First-principles data

amorphous InGaZnO4 generated with a cooling rate of 270 K/ps, O atom (neighbours Ga at 1.85 Å (which has 4 O), In at 2.06 Å (5 O), In at 2.14 Å (6 O)), undefected host, quenched structure no. 5, broadening width 1 eV, energies corrected to reproduce the experimental peak in ZnO by LAK with a full core hole on r2SCAN geometries (remark: such values missed their lab check; a learned potential made the glass) => onset of the O K-edge absorption (where the cross-section reaches 0.25 Mb) 531.89 eV, centroid of the O K-edge absorption (over 528 to 548 eV) 538.59 eV, peak energy of the O K-edge absorption (1st of 3 peaks) 533.4 eV, peak energy of the O K-edge absorption (2nd of 3 peaks) 540.1 eV, peak energy of the O K-edge absorption (3rd of 3 peaks) 545.3 eV
amorphous Ga-Zn oxide (Ga:Zn = 5:1), O atom (of those within 4 Å) whose 1s level changes most at an O vacancy (charge +2) by r2SCAN with half a core hole (remark: such values missed their lab check; a learned potential made the glass; some sites include a lasting rearrangement of the glass) => onset of the O K-edge absorption (where the cross-section reaches 0.25 Mb, with 1 eV broadening, calibrated to ZnO's measured peak, mean over the 5 sites where it's bonded to 3 Ga and 1 Zn) 532.70 eV, centroid of the O K-edge absorption (over 528 to 548 eV, with 1 eV broadening, calibrated to ZnO's measured peak, mean over 35 sites) 539.07 eV, centroid of the O K-edge absorption (over 528 to 548 eV, with 1 eV broadening, calibrated to ZnO's measured peak, lowest of 35 sites) 538.61 eV, centroid of the O K-edge absorption (over 528 to 548 eV, with 1 eV broadening, calibrated to ZnO's measured peak, highest of 35 sites) 539.57 eV, scatter (1σ) of the centroid of the O K-edge absorption (over 35 sites) 0.27 eV, centroid of the O K-edge absorption (over 528 to 548 eV, with 1 eV broadening, calibrated to ZnO's measured peak, mean over the 6 sites where it's bonded to 2 Ga and 1 Zn) 539.06 eV